Q: What does ωB97M-V//ωB97X-D3(BJ) give for the gas-phase dissociation MoCl(OMe)⁻ → Mo(OMe)⁻ + Cl (remark: not checked against measurements)?
A: The dissociation energy at 0 K is 5.01 eV.